Calculated properties

mBEEF predicts that Al4 In3 N8 Ti1 (P3m1, trigonal) (remark: doubtful: it includes the strain energy of another functional's geometry) has an energy of mixing ΔE_mix (reference states: TiAlN₂ and InAlN₂, both in space group P3m1) of 11.65 meV per atom.